With DFT-PBE, we obtain for tetragonal O₃PbTi in P4mm (biaxial ε∥ = +2.4%, (100) plane) a strain energy of 4.925 meV per atom and a half-trace of the in-plane stress tensor (compression negative) of 2.396 GPa.

With DFT-PBEsol, we obtain for rhombohedral CSi₃ in R3m a DOS within ~0.2 eV of EF of 0.218 states/eV per atom and an average Fermi velocity of 7.669 10⁵ m/s.

With DFT (LDA), we obtain for orthorhombic B₅InN₃P₃ in Amm2 a calculated bandgap of 0.30 eV.

With SevenNet-l3i5 (machine-learned potential), we obtain for monoclinic ordered Ge₀.₅Sn₁.₅SiN₄ in C2 (biaxial ε∥ = +0.75%, (001) plane) a V/N of 13.0 Å³/atom.